crystal, system, method, remark, result
Langmuir–Hinshelwood step MoF₆* + Si(CH₃)₃* → MoF₅* + SiF(CH₃)₃* on Mo(110), -, RPBE//rev-vdW-DF2, "an adsorbed state has a lower form, perhaps behind a barrier; a lower minimum lies just before the saddle; only an estimate, as no saddle converged; further bonds break past the saddle", activation energy relative to the separately adsorbed reactants 0.13 eV
one chlorine atom introduced into the amorphous Ta₅₀C₂₅N₂₅ structure, "in one cell, at the highest saddle of the easiest endless path, with nearby atoms Ta 2.34, Ta 2.35, Ta 2.35, N 2.57, Ta 2.57 Å away, without zero-point energy", RPBE on rescaled r2SCAN geometries, not checked against measurements; for H in metallic glasses such barriers are mostly above the measured ones; a learned potential made the glass, energy barrier to permeation per permeating atom measured from gas-phase Cl₂ 3.19 eV
thermal ALD of Rh on Rh(211) with a Rh(MeCp)(chd) half-cycle then a HCOOH half-cycle, "doses: 10 Pa for 2 s then 100 Pa for 10 s, with 5 s purges, chd: 1,3-cyclohexadiene", a mean-field microkinetic model on r2SCAN+rVV10//rev-vdW-DF2 (worse than guessing on published processes), "this model missed its lab check; every site acts as a step edge in the model; the precursor already loosens a ligand as it lands; the model has no sink for the precursor's carbon, so any that stays limits growth; the slab's lower magnetic state isn't used; self-limited growth", net areal density of Rh atoms added per cycle at 400 °C 26 atoms/nm²
aqueous-phase reaction between S(O)₂(OH)(OOH) and SiH₃(GeH₃) forming H₂SO₄ and GeH₂(OH)(SiH₃), "pure water as a continuum only, non-dissociated solutes at 1 mol/L", ωB97M-V/SMD//B3LYP-D4, checked against only a few measurements, free-energy change ΔG from reactants to products at 25 °C -373.6 kJ/mol; reaction electronic energy -379.2 kJ/mol